otherwise clean AlN(10-10), reaction In(CH3)3(g) + NH2* → NH(In(CH3)2)* + CH4(g) (exchange with a surface group; the two bonds swap partners) at a surface Al atom, a neighbouring N bears H, 1.23 nm² cell / r2SCAN+rVV10 (remark: not checked against measurements; other bonds change too; the reference surface relaxed to a lower form; the surface rearranged as it relaxed) / reaction energy (from the separated reactants to the separated products): -1.68 eV / reaction energy (from the separated reactants to the adsorbed products, before desorption): -1.95 eV / desorption energy of the gaseous product: 0.27 eV
Co(CH2CHCH2)(CO)* → Co(CH2CHCH2)* + CO* on Co/Si-terminated CoSi(100) / r2SCAN+rVV10//rev-vdW-DF2 (remark: the same calculation in rev-vdW-DF2 missed its lab check; the slab's lower magnetic state isn't used) / activation barrier from the adsorbed reactant: 0.32 eV
the gas-phase dissociative electron attachment e⁻ + Al(iBu)2 → Al(iBu) + iBu⁻ / PBE0-D3(BJ)//ωB97X-D3(BJ) (remark: not checked against measurements) / thermochemical threshold energy at 0 K: 1.93 eV
amorphous In-Ga-Zn oxide (In:Ga:Zn = 1:2:1), O atom (bonded to 1 In and 2 Ga; 2.82 Å from the defect) at interstitial H (charge +1; as a hydroxyl; nearest metals Zn at 2.4 Å, In at 2.6 Å, In at 2.6 Å, Ga at 2.9 Å and Ga at 3.0 Å) / LAK on r2SCAN geometries (remark: such values missed their lab check; a learned potential made the glass) / quadrupole coupling C_Q of ¹⁷O: 5.22 MHz
vacant O site at the 180° domain wall lying in the (100) plane of the polar o-phase (Pca2₁) of HfO2, with the tetragonal pattern reversed and the polar layers in register, charge +1, defect at (0.25, 0.75, 0.25) of the non-polar parent's cell, 3-fold O site, one defect per 51 Å² of wall / HSE06 on r2SCAN+rVV10 geometries (remark: not checked against measurements; the wall slides freely from some places; uncorrected for its images' field, which can attract the wall) / binding energy to the wall (positive if they attract): 0.615 eV
AlCl on Ir(111) / r2SCAN+rVV10//rev-vdW-DF2 (remark: the same calculation in rev-vdW-DF2 missed its lab check on binding energies) / harmonic free energy of adsorption at 10 Pa (200 °C): -3.00 eV / harmonic free energy of adsorption at 10 Pa (300 °C): -2.76 eV / harmonic free energy of adsorption at 10 Pa (400 °C): -2.53 eV
Si(110), with one H on each top Si atom, etch step (*Si)(*SiH)2Si(OH) + H2O(g) + H2O(g) → (*SiH)2Si(OH)2 + *SiH + H2O(g) (H2O breaking the Si-Si back bond, with a second H2O as the proton's relay), 1.25 nm² cell / r2SCAN+rVV10 (remark: not checked against measurements) / co-adsorption energy of both molecules before reaction (negative if bound): -0.86 eV / reaction energy (from the separated reactants to the separated products): -0.53 eV / reaction energy (from the separated reactants to the adsorbed products, before desorption): -1.01 eV / desorption energy of the gaseous product: 0.48 eV
low-density a-InGaZnO4 (ρ = 5.24 g/cm³), Zn atom (bonded to 4 O at 1.96 to 2.12 Å), defect-free, quenched sample 6 / r2SCAN with semicore states (remark: such values missed their lab check; a learned potential made the glass) / quadrupole coupling C_Q of ⁶⁷Zn: 10.2 MHz